Computed values

Task: estimate the HSE06 ΔSCF on r2SCAN geometries result for a Na-for-Al substitution (Na_{Al}) in Al1 N1 (charge -2, atom: Al with 4 N at 1.80 to 1.92 Å, 3.1 Å from the defect) (remark: such values missed their lab check, which had only other elements).
Answer: EB(Al 2p) − EB(Al 2p, perfect crystal) -1.23 eV

Task: estimate the r2SCAN ΔSCF result for an Au-for-Al substitution (Au_{Al}) in sapphire (Al2O3) (charge +2, atom: Al with 6 O at 1.80 to 2.10 Å, 2.8 Å from the defect) (remark: such values missed their lab check, which had only other elements).
Answer: EB(Al 2p) − EB(Al 2p, perfect crystal) 1.22 eV, Al 2p BE shift due to initial-state effects, relative to the perfect lattice 1.28 eV and final-state contribution to the Al 2p core-level shift relative to the perfect crystal -0.06 eV

Q: What does r2SCAN ΔSCF on HSE06 geometries give for an Al atom (bonded to 4 O at 1.75 to 1.78 Å; 1.8 Å into the amorphous Al2O3 from the interface) in a stack of Al2O3/In0.5Ga0.5As(110) stack (remark: atoms' shifts narrowly missed their lab check; one small model of the interface; the alloy is an ordered stand-in; the frozen core made Al's shifts 12% off in test molecules)?
A: The ΔBE(Al 2p) vs. the amorphous Al2O3 interior mean is -0.08 eV.

Task: estimate the PBEsol ΔSCF on HSE06 geometries result for an Al atom (bonded to 1 F at 1.69 Å, 2 O at 1.74 to 1.81 Å and 1 N at 1.82 Å; bonded to the added F; 0.7 Å into the amorphous Al2O3 from the interface at the N face (000-1) of Al0.25Ga0.75N) at an O vacancy with added 2 F (charge 0; 1.2 Å into the amorphous Al2O3 from the interface at the N face (000-1) of Al0.25Ga0.75N) in a stack of Al2O3/Al0.25Ga0.75N(0001) stack (remark: atoms' shifts narrowly missed their lab check; one small model of the interface; the glass has partly ordered; the frozen core made Al's shifts 12% off in test molecules).
Answer: ΔEB(Al 2p) relative to the same atom in the defect-free system 0.35 eV, Al 2p initial-state shift referenced to the same atom without the defect 0.28 eV and ΔEB^final(Al 2p), screening term only, vs. the same atom without the defect 0.07 eV

Task: estimate the LAK ΔSCF on r2SCAN geometries result for an Al atom (bonded to 5 O at 1.80 to 2.06 Å and 1 N at 2.06 Å; 2.1 Å into the amorphous Al2O3 from the electrode's outer plane) in a stack of amorphous Al2O3 between TiN(001) electrodes (remark: atoms' shifts narrowly missed their lab check; one small model of the interface; the stack has a lower, rebuilt form; the shift's zero is unsure by a few tenths of an eV; the frozen core made Al's shifts 12% off in test molecules).
Answer: ΔBE(Al 2p) vs. the mean in amorphous Al2O3 at 3–5.5 Å from the metal -0.98 eV

Q: What does r2SCAN ΔSCF give for interstitial H in zinc-blende AlAs [F-43m] (charge +1, atom: Al with 1 H at 1.84 Å and 3 As at 2.40 Å, 1.8 Å from the defect) (remark: such values missed their lab check, which had only other elements)?
A: The EB(Al 2p) − EB(Al 2p, perfect crystal) is 0.82 eV, the Al 2p BE shift due to initial-state effects, relative to the perfect lattice is 0.80 eV and the final-state contribution to the Al 2p core-level shift relative to the perfect crystal is 0.02 eV.

Q: What does r2SCAN ΔSCF on HSE06 geometries give for an Al atom (bonded to 4 O at 1.73 to 1.75 Å; 5.6 Å into the amorphous Al2O3 from the interface) in a stack of ZrO2 on Al2O3 (both amorphous) (remark: atoms' shifts narrowly missed their lab check; one small model of the interface; the frozen core made Al's shifts 12% off in test molecules)?
A: The ΔBE(Al 2p) vs. the amorphous Al2O3 interior mean is -0.31 eV.

Q: What does HSE06 ΔSCF give for an Al atom (bonded to 3 O at 1.75 to 1.79 Å and 1 N at 1.85 Å; bonded to the added N; 3.7 Å into the amorphous Al2O3 from the interface) at an O vacancy with added N (charge -1; 2.6 Å into the amorphous Al2O3 from the interface) in a stack of Al2O3 on InGaZnO4 (both amorphous) (remark: atoms' shifts narrowly missed their lab check; one small model of the interface; includes a wider rearrangement of the stack; the frozen core made Al's shifts 12% off in test molecules)?
A: The ΔEB(Al 2p) relative to the same atom in the defect-free system is -0.32 eV.

Q: What does r2SCAN ΔSCF on HSE06 geometries give for an Al atom (bonded to 4 O at 1.73 to 1.80 Å; 2.4 Å from the defect's centre; 0.9 Å into the amorphous Al2O3 from the interface) at interstitial H (charge +1; 0.4 Å into the amorphous Al2O3 from the interface) in a stack of Al2O3 on SiO2 (both amorphous) (remark: atoms' shifts narrowly missed their lab check; one small model of the interface; the frozen core made Al's shifts 12% off in test molecules)?
A: The ΔEB(Al 2p) relative to the same atom in the defect-free system is 1.48 eV.

Task: estimate the PBEsol ΔSCF on r2SCAN geometries result for an Al vacancy defect next to an O vacancy defect (Vac_{Al}–Vac_{O}) in rhombohedral LaAlO3 [No. 167] (charge -1, atom: Al with 6 O at 1.82 to 1.92 Å, 3.8 Å from the defect) (remark: such values missed their lab check, which had only other elements).
Answer: EB(Al 2p) − EB(Al 2p, perfect crystal) -0.42 eV

Task: estimate the r2SCAN ΔSCF on HSE06 geometries result for an Al atom (bonded to 4 O at 1.72 to 1.84 Å; 2.1 Å from the defect's centre; 1.9 Å into the amorphous Al2O3 from the interface) at an O vacancy (charge 0; 0.1 Å into the amorphous In3GaZn2O8 from the interface) in a stack of Al2O3 on In3GaZn2O8 (both amorphous) (remark: atoms' shifts narrowly missed their lab check; one small model of the interface; not converged with the cell's size; the frozen core made Al's shifts 12% off in test molecules).
Answer: ΔEB(Al 2p) relative to the same atom in the defect-free system 0.46 eV

Task: estimate the PBEsol ΔSCF on HSE06 geometries result for an Al atom (bonded to 5 O at 1.86 to 1.95 Å; 2.2 Å into the amorphous Al2O3 from the interface) in a stack of Al2O3/GaAs(001) stack (As-terminated substrate) (remark: atoms' shifts narrowly missed their lab check; one small model of the interface; the frozen core made Al's shifts 12% off in test molecules).
Answer: ΔBE(Al 2p) vs. the amorphous Al2O3 interior mean -0.38 eV, initial-state Al 2p CLS (vs. a-Al2O3 interior average) 0.19 eV and final-state screening component of the Al 2p XPS shift from the mean line in the bulk-like region of the amorphous Al2O3 -0.57 eV

Q: What does HSE06 ΔSCF give for an Al atom (bonded to 4 O at 1.81 to 2.27 Å, 2 C at 2.12 to 2.33 Å and 1 Si at 2.49 Å; 2.3 Å from the defect's centre; 0.8 Å into the amorphous Al2O3 from the interface at the C face (000-1) of 4H-SiC) at a C dangling bond (backed by three Si) (charge -1; 0.9 Å into the 4H-SiC from the interface at the C face (000-1) of 4H-SiC) in a stack of Al2O3/4H-SiC(0001) (remark: atoms' shifts narrowly missed their lab check; one small model of the interface; the frozen core made Al's shifts 12% off in test molecules)?
A: The aluminum 2p binding energy minus its average over the interior of the amorphous Al2O3 lacking the defect is -1.20 eV.

Task: estimate the HSE06 ΔSCF result for an Al atom (bonded to 5 O at 1.80 to 1.91 Å; 3.9 Å into the amorphous Al2O3 from the interface) in a stack of orthorhombic Hf0.5Zr0.5O2(100)/amorphous Al2O3 stack (remark: atoms' shifts narrowly missed their lab check; one small model of the interface; the alloy is an ordered stand-in; the frozen core made Al's shifts 12% off in test molecules).
Answer: ΔBE(Al 2p) vs. the amorphous Al2O3 interior mean -0.29 eV

Q: What does r2SCAN ΔSCF give for an Al atom (bonded to 7 Ti at 2.64 to 2.84 Å, 1 Al at 2.83 Å and 1 Hf at 3.12 Å; bonded to the added Al; in the electrode's outer plane) at Al on Ti's site (in the electrode's outer plane) in a stack of amorphous HfO2 layer between (001)-oriented Ti3AlC electrodes (remark: atoms' shifts narrowly missed their lab check; one small model of the interface; the stack's own moments are left out; the frozen core made Al's shifts 12% off in test molecules)?
A: The ΔEB(Al 2p) relative to the same atom in the defect-free system is 0.10 eV.

Q: What does r2SCAN ΔSCF give for Al on Si's site next to interstitial O in 4H-SiC [P63mc] (4H polytype, charge -1, on the Si site with 4 C at 1.88 to 1.89 Å, atom: Al with 4 C at 1.99 to 2.07 Å and 1 O at 2.20 Å, part of the defect) (remark: such values missed their lab check, which had only other elements)?
A: The Al 2p core-level shift with respect to Al_Si in the -1 charge state is 0.28 eV, the initial-state contribution to the Al 2p core-level shift relative to substitutional Al on the Si site in charge state -1 is 0.30 eV and the Al 2p XPS shift due to final-state effects (referenced to aluminum substituting for silicon in the -1 charge state) is -0.02 eV.